Computed values

compound; case; functional; remark; out-of-plane IR intensity per cell [km/mol]
α-cristobalite SiO2(101) surface with 4.9 single silanol groups per nm²; "band of the bend of CH bonded to two C and Hf (mixed with the C-C stretch of CH bonded to two C and Hf; the highest in wavenumber of 6 such; 4 modes per cell) at the reacting site before the step O-Hf(C5H5)2Cl* + H2O → O-Hf(C5H5)2(OH)* + HCl (earlier: HfCp2Cl2 binds at O-H and loses Cl as HCl), 1.6 nm² cell"; rev-vdW-DF2; not checked against measurements; 3.1